Simulation summary

compound; space group; theory; remark; highest zone-centre vibration of the computed cell [cm⁻¹]; largest spin moment on one atom [μB]; energy of mixing from Mg3VO4 and Ca3VO4 in the Cmmm structure [meV/atom]
CaMg2VO4; Cmmm; HISS; not the ground state; 613.7; 2.416; 76.62